DFT results

With DFT-r2SCAN, we obtain for the (112̄0) surface of In₃Ga₂P₃As₂ [R3m, rhombohedral] (8.2 Å film) an ionization energy of 5.38 eV. With DFT (LDA), we obtain for the (001) surface of baddeleyite (ZrO₂) (5.3 Å film) (remark: doubtful: the cells may differ in a second way, such as a distortion that only some of them made, so their differences needn't come from the stated change) an ionization energy of 7.44 eV.